First-principles data

We ran PET-MAD-S 1.6 (machine-learned potential) on AlInGa2As4 in Pm and found that its V/N is 24.2 A^3/atom.
When O incorporated on the N sublattice (O_N) (site 2 of 2) in β-silicon nitride (doped with 4.17% oxygen) is calculated with GGA-PBEsol (remark: doubtful), the net magnetic moment of the simulation cell (spin only) is 0.408 μ_B and the largest local magnetic moment (spin contribution) is 0.017 μ_B.